LDA run on yttrium tungsten nitride (YWN3) (Pmc21), (010) surface, film 11.8 angstroms in thickness (remark: doubtful: it includes the strain energy of another functional's geometry) finished: surface energy = 1.23 J/m²
PBEsol run on zirconium tantalum carbide (ZrTa2C) (Cmmm), (100) surface, film 4.8 angstroms in thickness finished: work function = 4.36 eV
HSE06 run on Ca2PdZn7 intermetallic (P-4m2), neutral V_{Zn} (site 5 of 5), supercell size: 30 atoms, reference: pure elements (remark: doubtful: it includes the strain energy of another functional's geometry) finished: defect formation energy = 0.54 eV
r2SCAN+D3(BJ) run on Zr2VS4Te2 (Cm) finished: lattice constant a = 14.16 Å, lattice constant b = 3.600 Å, lattice constant c = 9.580 Å